DFT results

RhZn5 (Immm)
functional: r²SCAN
remark: the crystal is unstable
energy to give off solid Zn: 0.01 eV per Zn atom